Na3BaSr2AsSb2 (Amm2)
functional: mBJ
theoretical band gap Eg: 1.59 eV

orthorhombic RuSbP (Pmn2₁, no. 31)
functional: PBEsol
incompressibility: 161 GPa

ZrSi2-type hafnium digermanide, (110) face, 7.3 Å thick
functional: r2SCAN
average nearest-neighbor distance ⟨dNN⟩: 2.615 Å
film thickness (nucleus to nucleus): 5.832 Å
minimum nearest-neighbour distance: 2.556 Å

monoclinic Ga₄Se₃S (C2/m, no. 12), freestanding sheet, N = 2 layers
functional: HSE06+D3(BJ)
theoretical band gap Eg: 2.50 eV

CuGdO₂, (112̄0) thin film, thickness: approx. 7 Å, indexing: ordered cell
functional: HSE06
ionization potential (IP): 4.68 eV

V5Se4 (I4/m), Sb substituting for V (12-fold site), 1 in 15
functional: r2SCAN
lattice parameter along the a axis: 9.427 Å
lattice parameter c: 3.464 Å
⟨d⟩ from the doped site to its 12 NNs: 2.726 Å
volumetric strain based on volume per atom: 7.315 %

rhombohedral ZnRhSr₂ (R3m, no. 160), (112̄0) face, 8.6 Å thick
functional: r2SCAN
remark: doubtful
electronic DOS in a window of about ±0.2 eV centered on the Fermi energy: 0.575 states/eV per atom

GaAlPSb (Cm)
functional: r²SCAN+rVV10
directionally averaged hole effective mass (harmonic mean): 0.259 m₀

tetragonal SnGa₂La₂ (P4/mbm, no. 127), neutral Va_Ga defect, 30-atom cell, chemical potentials of the pure elements
functional: HSE06
remark: doubtful: it includes the strain energy of another functional's geometry
ΔEf: 1.32 eV

hexagonal AlCu₂Hf (P6₃/mmc, no. 194), (101̄0) face, 7.2 Å thick
functional: HSE06
theoretical band gap Eg: 0.00 eV

rhombohedral AuCaBa₂ (R3m, no. 160), (112̄0) face, 6.7 Å thick
functional: SOGGA
electronic DOS in a window of about ±0.2 eV centered on the Fermi energy: 1.302 states/eV per atom

orthorhombic Cr₂MnTeO₈ (Cmmm, no. 65), (100) face, 9.5 Å thick
functional: r²SCAN+rVV10
remark: not the ground state
net magnetic moment μ: 0.64 μB/atom

trigonal CdMgSSe (P3m1, no. 156), (112̄0) face, 10.4 Å thick
functional: LDA
electron affinity: 4.34 eV

Sn₆Au₂Pd, (100) thin film, film thickness ~10 Å, plane indexed on the ordered lattice, In replacing the outermost Sn atoms
functional: r2SCAN
WF: 4.32 eV

cubic W₃Ti (Fm3̄m, no. 225)
functional: LDA
theoretical band gap Eg: 0.00 eV

La6As2SbBi3 (P-1), P substituting for Bi (site 2 of 2), 1 in 9
functional: vdW-DF2
electronic DOS in a window of about ±0.4 eV centered on the Fermi energy: 0.187 states/eV per atom